Simulation summary

Crystal, Case, Theory, Remark, Cl 2p3/2 core-level binding energy relative to E_F (calibrated against one experimental peak) [eV]
bare C54-TiSi2(001), "Cl atom (bonded to Ti of the surface; one of 3 alike) of reacted InCl3 (split into In (on Si) and 3 × Cl (on Ti)), coverage 0.64 per nm²", r²SCAN ΔSCF on r²SCAN+rVV10 geometries, "its lab check passed, but had no case like this; the thin slab distorts; the surface is metastable, as it has a lower form; other products may be lower", 198.33